Computed values

aqueous cleavage of the Si-N bond of Si(NH2)3-NH2 (a cluster model of silicon nitride) by H2O2 (keeping its O-O bond), extra explicit waters: 3, etchant: 1 M, mechanism: associative by DLPNO-CCSD(T)/CBS//B3LYP-D4 plus ωB97M-V/SMD solvation (remark: this method missed its lab check; ωB97M-V's Si-N barriers are far below those from measured etch rates) -> Gibbs free energy of activation ΔG‡ at 25 °C for the greatest climb from the reactants or any previously reached minimum 58.9 kJ mol⁻¹, log10 of the reaction rate per bond in 1/s from the Eyring equation at 25 °C with 1 M etchant 2.5
HO2⁻-mediated Ge–Ge bond oxidation of the Ge model cluster GeH(GeH3)(OH)–GeH3 in water, one-step oxidation, [etchant] = 1 M, 3 extra explicit H2O by ωB97M-V/C-PCM//B3LYP-D4 (remark: this method missed its lab check; ωB97M-V's barriers for Ge and SiGe are far above those from measured etch rates) -> Gibbs free energy of activation ΔG‡ at 25 °C for the greatest climb from the reactants or any previously reached minimum 67.4 kJ mol⁻¹, log10 of the reaction rate per bond in 1/s from the Eyring equation at 25 °C with 1 M etchant 1.0
aqueous HO2⁻ etch step that breaks the Si-O bond of the SiO2 model cluster Si(OH)3-OSi(OH)3 but not the etchant's O-O bond, extra explicit waters: 3, etchant: 1 M, mechanism: associative by r²SCAN-D4/SMD//B3LYP-D4 (remark: this method missed its lab check) -> Gibbs free energy of activation ΔG‡ at 25 °C for the greatest climb from the reactants or any previously reached minimum 59.2 kJ mol⁻¹, log10 of the reaction rate per bond in 1/s from the Eyring equation at 25 °C with 1 M etchant 2.4
F⁻ attack on a Si(OH)F2-OSi(OH)3 cluster representing SiO2 with Si–O bond rupture in aqueous medium, extra explicit waters: 3, etchant: 1 M, mechanism: associative by PBE0-D3(BJ)/SMD//B3LYP-D4 (remark: this method missed its lab check) -> Gibbs free energy of activation ΔG‡ at 25 °C for the greatest climb from the reactants or any previously reached minimum 70.6 kJ mol⁻¹, log10 of the reaction rate per bond in 1/s from the Eyring equation at 25 °C with 1 M etchant 0.4
Ge-O bond cleavage in Ge(OH)3-OH by HCl in aqueous solution, extra explicit H2O: 3, etchant: 1 mol/L, preassociated, mechanism: associative, path: alternative to lowest found by PBE0-D3(BJ)/SMD//B3LYP-D4 (remark: this method missed its lab check) -> Gibbs free energy of activation ΔG‡ at 25 °C for the greatest climb from the reactants or any previously reached minimum 27.4 kJ mol⁻¹
attack of HCl(aq) that breaks the Si–N bond of Si(NH2)3-NH2 (a cluster representing silicon nitride), 3 extra explicit H2O, [preassociated etchant] = 1 M, direct route, no adduct by r²SCAN-D4/SMD//B3LYP-D4 (remark: this method missed its lab check; a lower path may exist; ωB97M-V's Si-N barriers are far below those from measured etch rates) -> Gibbs free energy of activation ΔG‡ at 25 °C for the greatest climb from the reactants or any previously reached minimum 54.0 kJ mol⁻¹, decadic logarithm of the Eyring–Polanyi rate per bond in s⁻¹ at 25 °C with the pre-formed etchant complex at 1 mol dm⁻³ 3.3
the aqueous cleavage of the Si-Sn bond of SiH3-SnH3 (a cluster model of SiGeSn) by OH⁻, 3 further explicit waters, etchant at 1 mol/L, associative path by ωB97M-V/C-PCM//B3LYP-D4 (remark: this method missed its lab check) -> Gibbs free energy of activation ΔG‡ at 25 °C for the greatest climb from the reactants or any previously reached minimum 44.7 kJ mol⁻¹, log10 of the reaction rate per bond in 1/s from the Eyring equation at 25 °C with 1 M etchant 5.0
W-O bond breaking by OH⁻(aq) in WO3 modeled as a WO2(OH)-OWO2OH cluster, with 6 extra water molecules treated explicitly, 1 mol L⁻¹ etchant, via hydrolysis by PBE0-D3(BJ)/SMD//B3LYP-D4 (remark: this method missed its lab check; the metal has fewer neighbors than in many solids, so may react far more easily than its film; the metal may hold too few waters; ωB97M-V's barriers on metals are below measured ones; forms with a further bridge, which can be much lower, were left out) -> Gibbs free energy of activation ΔG‡ at 25 °C for the greatest climb from the reactants or any previously reached minimum 13.5 kJ mol⁻¹, log10 of the reaction rate per bond in 1/s from the Eyring equation at 25 °C with 1 M etchant 10.4
Si–Si bond cleavage in the SiGe cluster model SiH2(OH)-Si(SiH3)2GeH3 by F⁻ in aqueous solution, extra explicit waters: 3, etchant: 1 M, mechanism: associative by PBE0-D3(BJ)/SMD//B3LYP-D4 (remark: this method missed its lab check) -> Gibbs free energy of activation ΔG‡ at 25 °C for the greatest climb from the reactants or any previously reached minimum 41.2 kJ mol⁻¹, log10 of the reaction rate per bond in 1/s from the Eyring equation at 25 °C with 1 M etchant 5.6
the aqueous cleavage of the Si-O bond of Si(OH)F2-OSiH3 (a cluster model of SiO2) by H2PO4⁻, 3 further explicit waters, etchant at 1 mol/L, associative path by PBE0-D3(BJ)/SMD//B3LYP-D4 (remark: this method missed its lab check) -> Gibbs free energy of activation ΔG‡ at 25 °C for the greatest climb from the reactants or any previously reached minimum 32.9 kJ mol⁻¹, log10 of the reaction rate per bond in 1/s from the Eyring equation at 25 °C with 1 M etchant 7.0
Ge-Si bond breaking by NH2O⁻(aq) in SiGe modeled as a GeH2(SiH3)-SiH3 cluster, 3 additional explicit water molecules, 1 M etchant, direct pathway without adduct formation by PBE0-D3(BJ)/SMD//B3LYP-D4 (remark: this method missed its lab check; ωB97M-V's barriers for Ge and SiGe are far above those from measured etch rates) -> Gibbs free energy of activation ΔG‡ at 25 °C for the greatest climb from the reactants or any previously reached minimum 134.3 kJ mol⁻¹, log10 of the reaction rate per bond in 1/s from the Eyring equation at 25 °C with 1 M etchant -10.7
aqueous-phase Si–F bond scission in Si(OH)2F-F by water (aided by HF), associative alternative to the lowest reaction path identified, at 1 M etchant with 3 more explicit waters by DLPNO-CCSD(T)/CBS//B3LYP-D4 plus ωB97M-V/SMD solvation (remark: this method missed its lab check) -> Gibbs free energy of activation ΔG‡ at 25 °C for the greatest climb from the reactants or any previously reached minimum 72.1 kJ mol⁻¹
aqueous Si-O bond rupture in the Si(NH2)3-OSiH3 cluster model of Si oxynitride with HF and H3O⁺ as co-reactants, extra explicit H2O: 3, etchant: 1 mol/L, preassociated, mechanism: associative, path: alternative to lowest found by ωB97M-V/SMD//B3LYP-D4 (remark: this method missed its lab check) -> Gibbs free energy of activation ΔG‡ at 25 °C for the greatest climb from the reactants or any previously reached minimum 98.0 kJ mol⁻¹
acidic Si–O hydrolysis (cluster: Si(OSiH3)3-OSiH3, model for: SiO2, etchant: aq. H3O⁺), associative alternative to the lowest reaction path identified, at 1 M etchant with 3 more explicit waters by LC-ωPBE-D3(BJ)/SMD//B3LYP-D4 (remark: this method missed its lab check; probably too high, as the hydronium must stay beside the bond) -> Gibbs free energy of activation ΔG‡ at 25 °C for the greatest climb from the reactants or any previously reached minimum 98.5 kJ mol⁻¹
hydrolysis of the Si–Si bond in the SiGe cluster model Si(GeH3)(SiH3)(OH)-SiH3 in aqueous solution, in neat water with 3 additional explicit waters, direct route without adduct formation by ωB97M-V/C-PCM//B3LYP-D4 (remark: this method missed its lab check) -> Gibbs free energy of activation ΔG‡ at 25 °C for the greatest climb from the reactants or any previously reached minimum 120.9 kJ mol⁻¹, decadic logarithm of the Eyring–Polanyi rate per bond in s⁻¹ at 25 °C in neat water -8.4
the aqueous cleavage of the Ge-Ge bond of Ge(GeH3)(OH)2-GeH3 (a cluster model of germanium) by OH⁻, 3 further explicit waters, etchant at 1 mol/L, associative path by ωB97M-V/SMD//B3LYP-D4 (remark: this method missed its lab check; ωB97M-V's barriers for Ge and SiGe are far above those from measured etch rates) -> Gibbs free energy of activation ΔG‡ at 25 °C for the greatest climb from the reactants or any previously reached minimum 74.5 kJ mol⁻¹, log10 of the reaction rate per bond in 1/s from the Eyring equation at 25 °C with 1 M etchant -0.3, dilute-limit log k at 25 °C (k = second-order Eyring rate constant per bond in M⁻¹ s⁻¹) -0.3
aqueous scission of the zirconium–oxygen bond in Zr(OH)2F-OZr(OH)3 (a molecular model for ZrO2) by HF in the presence of H3O⁺, alternative to the lowest reaction path found, bond from metal to entering group formed first, 3 extra explicit waters, c(etchant) = 1 mol/L, etchant fragments already together by ωB97M-V/SMD//B3LYP-D4 (remark: this method missed its lab check; the metal has fewer neighbors than in many solids, so may react far more easily than its film; the metal may hold too few waters; ωB97M-V's barriers on metals are below measured ones; forms with a further bridge, which can be much lower, were left out) -> Gibbs free energy of activation ΔG‡ at 25 °C for the greatest climb from the reactants or any previously reached minimum 60.5 kJ mol⁻¹
aqueous hydrolysis of the Si-O bond of SiF3-OSi(NH2)3 (SiON cluster model) assisted by H3PO4, extra explicit waters: 3, etchant: 1 M, mechanism: associative by LC-ωPBE-D3(BJ)/SMD//B3LYP-D4 (remark: this method missed its lab check) -> Gibbs free energy of activation ΔG‡ at 25 °C for the greatest climb from the reactants or any previously reached minimum 37.0 kJ mol⁻¹, log10 of the reaction rate per bond in 1/s from the Eyring equation at 25 °C with 1 M etchant 6.3
attack of HF(aq) that breaks the Si–N bond of Si(NH2)F2-N(SiH3)2 (a cluster representing silicon nitride), associative alternative to the lowest reaction path identified, at 1 M etchant with 3 more explicit waters by ωB97M-V/SMD//B3LYP-D4 (remark: this method missed its lab check; ωB97M-V's Si-N barriers are far below those from measured etch rates) -> Gibbs free energy of activation ΔG‡ at 25 °C for the greatest climb from the reactants or any previously reached minimum 38.1 kJ mol⁻¹
the aqueous oxidation of the Si-Si bond of SiH(SiH3)2-SiH3 (a cluster model of silicon) by HOCl, 3 further explicit waters, etchant at 1 mol/L, one-step oxidation by ωB97M-V/SMD//B3LYP-D4 (remark: this method missed its lab check) -> Gibbs free energy of activation ΔG‡ at 25 °C for the greatest climb from the reactants or any previously reached minimum 107.3 kJ mol⁻¹, log10 of the reaction rate per bond in 1/s from the Eyring equation at 25 °C with 1 M etchant -6.0, dilute-limit log k at 25 °C (k = second-order Eyring rate constant per bond in M⁻¹ s⁻¹) -6.0
reaction in water of the HF2⁻ anion with the silicon nitride model compound Si(NH2)2F-NHSiH3 to break the Si–N bond, extra explicit waters: 4, etchant: 1 M, mechanism: associative by ωB97M-V/SMD//B3LYP-D4 (remark: this method missed its lab check; probably overstates the barrier, as another protonated group would leave first; another path, with a much lower barrier, may be taken instead; ωB97M-V's Si-N barriers are far below those from measured etch rates) -> Gibbs free energy of activation ΔG‡ at 25 °C for the greatest climb from the reactants or any previously reached minimum 46.8 kJ mol⁻¹, log10 of the reaction rate per bond in 1/s from the Eyring equation at 25 °C with 1 M etchant 4.6
Si–N bond cleavage by OH⁻ at Si(OH)2-NH in the Si(OH)2NH(SiH2NH) ring (silicon nitride cluster model) in aqueous solution, extra explicit waters: 3, etchant: 1 M, mechanism: associative by LC-ωPBE-D3(BJ)/SMD//B3LYP-D4 (remark: this method missed its lab check; ωB97M-V's Si-N barriers are far below those from measured etch rates) -> Gibbs free energy of activation ΔG‡ at 25 °C for the greatest climb from the reactants or any previously reached minimum 47.3 kJ mol⁻¹, log10 of the reaction rate per bond in 1/s from the Eyring equation at 25 °C with 1 M etchant 4.5
aqueous cleavage of the Si-Ge bond of Si(OSiH3)3-GeH3 (a cluster model of SiGe under its native oxide) by water, pure water, 3 explicit water molecules added, via the associative pathway by ωB97M-V/C-PCM//B3LYP-D4 (remark: this method missed its lab check; ωB97M-V's barriers for Ge and SiGe are far above those from measured etch rates) -> Gibbs free energy of activation ΔG‡ at 25 °C for the greatest climb from the reactants or any previously reached minimum 100.1 kJ mol⁻¹, decadic logarithm of the Eyring–Polanyi rate per bond in s⁻¹ at 25 °C in neat water -4.7
aqueous Si-N scission with HF as the etching species (Si(CH3)(NH2)2-NHSiH3 cluster for SiCN), associative alternative to the lowest reaction path identified, at 1 M etchant with 3 more explicit waters by PBE0-D3(BJ)/SMD//B3LYP-D4 (remark: this method missed its lab check; ωB97M-V's Si-N barriers are far below those from measured etch rates) -> Gibbs free energy of activation ΔG‡ at 25 °C for the greatest climb from the reactants or any previously reached minimum 64.9 kJ mol⁻¹
the aqueous cleavage of the Ge-O bond of Ge(OH)3-OSiH3 (a cluster model of SiGe's oxide) by two HF, 3 further explicit waters, etchant at 1 mol/L, its parts already together, an alternative to the lowest path found, associative path by ωB97M-V/C-PCM//B3LYP-D4 (remark: this method missed its lab check) -> Gibbs free energy of activation ΔG‡ at 25 °C for the greatest climb from the reactants or any previously reached minimum 44.6 kJ mol⁻¹
OH⁻-induced In–O cleavage of the anionic indium silicate cluster model [In(OH)3-OSi(OH)3]⁻ in water, with 3 extra water molecules treated explicitly, 1 mol L⁻¹ etchant, via hydrolysis by ωB97M-V/SMD//B3LYP-D4 (remark: this method missed its lab check; continuum solvation is poor at so high a charge; the metal has fewer neighbors than in many solids, so may react far more easily than its film; the metal may hold too few waters; ωB97M-V's barriers on metals are below measured ones; forms with a further bridge, which can be much lower, were left out) -> Gibbs free energy of activation ΔG‡ at 25 °C for the greatest climb from the reactants or any previously reached minimum 33.9 kJ mol⁻¹, log10 of the reaction rate per bond in 1/s from the Eyring equation at 25 °C with 1 M etchant 6.9
the aqueous cleavage of the Si-O bond of Si(OH)3-OAl(OH)2(H2O) (a cluster model of a silicate of Al) by water (helped by H3PO4), 3 further explicit waters, etchant at 1 mol/L, an alternative to the lowest path found, associative path by LC-ωPBE-D3(BJ)/SMD//B3LYP-D4 (remark: this method missed its lab check; the metal has fewer neighbors than in many solids, so may react far more easily than its film; the metal may hold too few waters; forms with a further bridge, which can be much lower, were left out) -> Gibbs free energy of activation ΔG‡ at 25 °C for the greatest climb from the reactants or any previously reached minimum 77.6 kJ mol⁻¹
aqueous cleavage of the Si-H bond of Si-H on the dimer of a nine-atom cage cut from Si(100) and capped with H (a cluster model of silicon) by HF, 3 additional explicit water molecules, 1 M etchant, direct pathway without adduct formation by ωB97M-V/C-PCM//B3LYP-D4 (remark: this method missed its lab check) -> Gibbs free energy of activation ΔG‡ at 25 °C for the greatest climb from the reactants or any previously reached minimum 130.4 kJ mol⁻¹, log10 of the reaction rate per bond in 1/s from the Eyring equation at 25 °C with 1 M etchant -10.0
aqueous cleavage of the B-O bond of B(OH)2-OSi(OH)3 (a cluster model of borosilicate glass) by HF2⁻ with NH4⁺, microsolvated by 3 additional H2O, c(preassociated etchant) = 1 mol/L, associative path by PBE0-D3(BJ)/SMD//B3LYP-D4 (remark: this method missed its lab check) -> Gibbs free energy of activation ΔG‡ at 25 °C for the greatest climb from the reactants or any previously reached minimum 38.0 kJ mol⁻¹, decadic logarithm of the Eyring–Polanyi rate per bond in s⁻¹ at 25 °C with the pre-formed etchant complex at 1 mol dm⁻³ 6.1
Si-O bond breaking by OH⁻(aq) in SiO2 modeled as a Si(OSiH3)(OH)F-OSiH3 cluster, associative alternative to the lowest reaction path identified, at 1 M etchant with 3 more explicit waters by LC-ωPBE-D3(BJ)/SMD//B3LYP-D4 (remark: this method missed its lab check) -> Gibbs free energy of activation ΔG‡ at 25 °C for the greatest climb from the reactants or any previously reached minimum 65.9 kJ mol⁻¹
F⁻ attack on a Ge(OH)3-OGeH3 cluster representing GeO2 with Ge–O bond rupture in aqueous medium, extra explicit waters: 3, etchant: 1 M, mechanism: associative by PBE0-D3(BJ)/SMD//B3LYP-D4 (remark: this method missed its lab check) -> Gibbs free energy of activation ΔG‡ at 25 °C for the greatest climb from the reactants or any previously reached minimum 71.5 kJ mol⁻¹, log10 of the reaction rate per bond in 1/s from the Eyring equation at 25 °C with 1 M etchant 0.3
aqueous oxidation of the Si-H bond of Si(SiH3)(NH2)(OH)-H (a cluster model of silicon with nitrogen) by H2O2, 3 additional explicit water molecules, 1 M etchant, stepwise oxidation by DLPNO-CCSD(T)/CBS//B3LYP-D4 plus ωB97M-V/SMD solvation (remark: this method missed its lab check; probably overstates the barrier, as another protonated group would leave first) -> Gibbs free energy of activation ΔG‡ at 25 °C for the greatest climb from the reactants or any previously reached minimum 76.5 kJ mol⁻¹, log10 of the reaction rate per bond in 1/s from the Eyring equation at 25 °C with 1 M etchant -0.6